{"formula": "abstraction reaction TiI4 + H → TiI3 + HI in the gas phase", "xc": "transition-state theory with Eckart tunneling on PBE0-D3(BJ)//ωB97X-D3(BJ)", "remark": "not checked against measurements", "log₁₀ of the second-order rate constant (cm³ molecule⁻¹ s⁻¹) in the infinite-pressure limit at 100 °C": -10.0, "log₁₀ of the second-order rate constant (cm³ molecule⁻¹ s⁻¹) in the infinite-pressure limit at 200 °C": -9.9, "log₁₀ of the second-order rate constant (cm³ molecule⁻¹ s⁻¹) in the infinite-pressure limit at 300 °C": -9.9, "log₁₀ of the second-order rate constant (cm³ molecule⁻¹ s⁻¹) in the infinite-pressure limit at 400 °C": -9.8}
{"formula": "O(2×1)/Mo(110) with threefold-hollow adsorption at θ_O = 0.5", "case": "C atom (in CH3; bonded to 3 H, and to 3 Mo of the surface) of reacted GaMe3 (split into C2H6Ga (on O) and CH3 (on Mo)), coverage 0.89 × 10¹⁴ cm⁻²", "xc": "r²SCAN ΔSCF on r²SCAN+rVV10 geometries", "remark": "its lab check passed, but had no case like this; other products may be lower", "carbon 1s electron binding energy below the Fermi level after calibration against a single experimental peak [eV]": 283.76}
{"formula": "isolated slab with 8 metal-atom layers built from bulk P42/nmc ZrO2 in the (100) orientation", "case": "indexed in a 3.6 × 3.6 × 5.2 Å basis, double-sided replacement of oxygen with NH, 3 per side per 37 Å² cell", "xc": "r²SCAN+rVV10", "remark": "not checked against measurements; it may have no barrier to the lower form; sensitive to the arrangement of H; only metastable; the k-mesh can miss a band edge", "ionization energy of the surface with the higher vacuum level [eV]": 4.85, "ionisation energy on the lower-vacuum-level side [eV]": 4.76, "electron affinity of the surface with the higher vacuum level [eV]": 1.22, "depth of the conduction band minimum below the lower of the two surface vacuum levels [eV]": 1.13, "computed E_gap (counting any surface states) [eV]": 3.6}
{"formula": "osmium (Os)", "sg": "P6_3/mmc", "case": "unsupported nanowire of diameter 0.87 nm with its axis along [10-10], made, periodic cell of 20 atoms, current parallel to the wire at 300 K, weighted by atomic-sphere projections", "xc": "DFT-r2SCAN", "remark": "magnetic here, unlike the bulk, perhaps spuriously; functionals differ widely on its moments", "fraction of the ballistic conductance carried by undercoordinated atoms [%]": 85.0}
{"formula": "gaseous PhCOOH", "case": "name: benzoic acid", "xc": "binary-encounter-Bethe (BEB) theory on Hartree-Fock orbitals with an ωB97M-V threshold", "remark": "not checked against measurements", "k_ion (Maxwellian electrons, k_BT = 2 eV) [m³/s]": 3.7e-16, "k_ion (Maxwellian electrons, k_BT = 3 eV) [m³/s]": 2.9e-15, "k_ion (Maxwellian electrons, k_BT = 5 eV) [m³/s]": 1.8e-14, "k_ion (Maxwellian electrons, k_BT = 10 eV) [m³/s]": 1e-13}
{"formula": "H_O in a-InZnO (In:Zn = 1:2)", "xc": "HSE06 (relaxed in HSE06)", "remark": "a learned potential made the glass; not checked against measurements", "σ over sites of the H insertion energy per atom, from H2 gas into the vacancy, empty charge state 0, filled charge state +1, E_F = CBM [eV]": 0.35, "σ over sites of the H insertion energy per atom, from H2 gas into the vacancy, empty charge state +2, filled charge state +1, E_F = CBM [eV]": 0.42}
{"formula": "lanthanum–germanium co-doped tetragonal ZrO2 (P42/nmc), on 6.25% and 3.12% of cation sites respectively, with 1.56% of O sites vacant as compensation", "case": "0 GPa, Zr29La2GeO63 quasirandom supercell, single configuration", "xc": "r²SCAN+rVV10", "remark": "this method missed its lab check", "average clamped static dielectric constant": 36.7, "lowest principal static κ at fixed strain": 23.2, "intermediate principal clamped static permittivity ε^S": 40.4, "maximum principal value of the clamped static dielectric tensor (constant strain)": 46.3}
{"formula": "fourth transition state in the aqueous cleavage of the Si-N bond of Si(NH2)2F-NHSiH3 (a cluster model of silicon nitride) by water (helped by ethylenediamine)", "case": "3 further explicit waters, etchant at 1 mol/L, associative path; at this point: Si-N breaks", "xc": "B3LYP-D4/C-PCM", "distance between the central Si and the leaving N [Å]": 2.475, "magnitude of the unstable-mode frequency [1/cm]": 140}
{"formula": "bare NiSi(010), in the setting Pnma, whose b is the shortest axis", "case": "surface Ni atom (bonded to 6 Si; 1.4 Å below the surface's top heavy atom; one of 4 alike)", "xc": "PBEsol ΔSCF on r²SCAN+rVV10 geometries", "remark": "its lab check passed, but had no case like this; the thin slab distorts; the surface is metastable, as it has a lower form", "nickel 2p3/2 core-electron binding energy shift (ΔCEBE) from the same level in the substrate [eV]": -0.24}
{"formula": "adsorbed BCl3 on an isolated S-deficient MoS2 monolayer, one out of every 16 upper-face S atoms being absent", "case": "associative (non-dissociative) adsorption at 0.72 nm⁻²", "xc": "rev-vdW-DF2//r²SCAN+rVV10", "remark": "not checked against measurements", "E_ad (negative values indicate attraction to the surface) [eV]": -0.38}
{"formula": "RuFCl2 + F⁺ + 2e⁻ channel in the electron ionization of gas-phase RuF2Cl2", "xc": "CCSD(T)//ωB97X-D3(BJ)", "remark": "not checked against measurements; some of this molecule's thresholds have a large triples correction; a ground state's spin is unsure", "0 K thermochemical threshold energy [eV]": 20.43}
{"formula": "IGZO (InGaZnO4)", "sg": "P2/m", "case": "O_{i}–Al_{Ga} complex, +2 charge state, Ga and Zn arranged in ordered rows", "xc": "DFT-r2SCAN", "remark": "such values missed their lab check, which had only other elements", "initial-state Zn 2p core-level shift ΔE_B with respect to the perfect crystal for the atom at 3.1 Å from the defect centre [eV]": 1.07, "initial-state Zn 2p core-level shift ΔE_B with respect to the perfect crystal for the atom at 3.2 Å from the defect centre [eV]": 1.07, "initial-state In 3d core-level shift ΔE_B with respect to the perfect crystal for the atom at 3.2 Å from the defect centre [eV]": 0.65, "initial-state In 3d core-level shift ΔE_B with respect to the perfect crystal for the atom at 3.4 Å from the defect centre [eV]": 0.73, "initial-state Zn 2p core-level shift ΔE_B with respect to the perfect crystal for the atom at 3.8 Å from the defect centre [eV]": 0.72, "initial-state Zn 2p core-level shift ΔE_B with respect to the perfect crystal for the atom at 4.0 Å from the defect centre [eV]": 0.71}
{"formula": "gaseous SiF4(NH3)", "case": "name: amminetetrafluorosilicon", "xc": "binary-encounter-Bethe (BEB) theory on Hartree-Fock orbitals with an ωB97M-V threshold", "remark": "not checked against measurements; its ionization threshold is unsure", "total electron impact ionisation cross-section at 15 eV [Å²]": 0.0975, "total electron impact ionisation cross-section at 20 eV [Å²]": 0.727, "total electron impact ionisation cross-section at 30 eV [Å²]": 3.39, "total electron impact ionisation cross-section at 50 eV [Å²]": 6.43, "total electron impact ionisation cross-section at 70 eV [Å²]": 7.76, "total electron impact ionisation cross-section at 100 eV [Å²]": 8.39}
{"formula": "pristine W(110)", "case": "reaction Si2Cl6 → Si2Cl6* (between the inhibitors) at a full inhibitor layer of (dimethylamino)trimethylsilane (bound by SiMe3(NMe2) → SiC5H14N* + ½ H2; 2.0 per nm²), cell footprint 1.48 nm²", "xc": "rev-vdW-DF2//r²SCAN+rVV10", "remark": "not checked against measurements; the inhibitors move aside, over an unknown barrier; the top may be a constrained point on the way into the layer", "transition-state energy relative to the separated reactants [eV]": 0.84, "activation barrier from the adsorbed state [eV]": 1.27}
{"formula": "AsH3 adsorption on fluorinated β-Ga2O3(010) (2.9 F_t and 8.7 F_br per nm²)", "case": "associative (non-dissociative) adsorption at 0.73 nm⁻²", "xc": "r²SCAN+rVV10", "remark": "the surface is metastable, as it has a lower form; a bond of the surface opens", "net atoms-in-molecules (Bader) charge on the adsorbate [e]": 0.38, "vacuum energy level shift on adsorption [eV]": -0.85}
{"formula": "amorphous Al2O3 surface bearing 7.2 OH groups per nm²", "case": "reaction O-[C6H15Si]* + MoCl5 → O-MoCl4* + [C6H15Si]Cl at a full inhibitor layer of butyl(dimethylamino)dimethylsilane (bound by SiMe2(nBu)(NMe2) + H* → SiC6H15* + C2H7N; 2.7 per nm²), cell footprint 1.11 nm²", "xc": "r²SCAN+rVV10", "remark": "not checked against measurements; an unconfirmed saddle; one patch of a glass that a learned potential made; the slab has a lower form", "transition-state energy relative to the separated reactants [eV]": 1.15, "activation barrier from the adsorbed state [eV]": 1.79}